Computed values

According to DFT-HSE06, an As substitutional on N complexed with a Fe substitutional on Ga in GaN (charge -1, spin 2, about C1 symmetry, nucleus: Ga with 4 N at 1.90 to 1.96 Å, 3.23 Å from the atom with the most spin) (remark: the isotropic part lacks core polarization) has a principal value of A(⁶⁹Ga) closest to zero of 10.8 MHz, an intermediate-magnitude principal value of the ⁶⁹Ga hyperfine tensor of 11.5 MHz and a principal value of A(⁶⁹Ga) with the greatest magnitude of 13.5 MHz. At the DFT-HSE06 level, a Mn substitutional on Ga in GaAs (charge 0, spin 2, about C3v symmetry, nucleus: Ga with 4 As at 2.44 to 2.46 Å, 4.01 Å from the atom with the most spin, mean of 3 alike) (remark: the isotropic part lacks core polarization) shows a principal value of A(⁶⁹Ga) closest to zero of 20.4 MHz, an intermediate-magnitude principal value of the ⁶⁹Ga hyperfine tensor of 20.6 MHz and a principal value of A(⁶⁹Ga) with the greatest magnitude of 22.4 MHz. At the DFT-HSE06 level, a Li substitutional on Ga in β-Ga₂O₃ (charge +1, spin 3/2, on the Ga site with 4 O at a mean 1.84 Å, about Cs symmetry, nucleus: Ga with 6 O at 1.93 to 2.06 Å, 4.39 Å from the atom with the most spin, mean of 2 alike) (remark: the ground state is unsure; the isotropic part lacks core polarization) shows a principal value of A(⁶⁹Ga) closest to zero of -18.7 MHz, an intermediate-magnitude principal value of the ⁶⁹Ga hyperfine tensor of -19.1 MHz and a principal value of A(⁶⁹Ga) with the greatest magnitude of -19.5 MHz. According to DFT-HSE06, a N substitutional on P complexed with a Si substitutional on Ga in GaP (charge 0, spin 1/2, about Cs symmetry, nucleus: Ga with 4 P at 2.36 to 2.38 Å, 7.37 Å from the atom with the most spin, mean of 2 alike) (remark: probably depends on the cell's size; the isotropic part lacks core polarization) has a principal value of A(⁶⁹Ga) closest to zero of 110 MHz, an intermediate-magnitude principal value of the ⁶⁹Ga hyperfine tensor of 112 MHz and a principal value of A(⁶⁹Ga) with the greatest magnitude of 119 MHz. According to DFT-HSE06, a Ga substitutional on Mg complexed with a Na substitutional on Mg in MgO (charge -1, spin 1/2, about C2v symmetry, nucleus: Ga with 6 O at 2.08 to 2.29 Å, part of the defect and with the most spin) (remark: this charge is never the stable one; the isotropic part lacks core polarization) has a principal value of A(⁶⁹Ga) closest to zero of 8069 MHz, an intermediate-magnitude principal value of the ⁶⁹Ga hyperfine tensor of 8070 MHz and a principal value of A(⁶⁹Ga) with the greatest magnitude of 8086 MHz.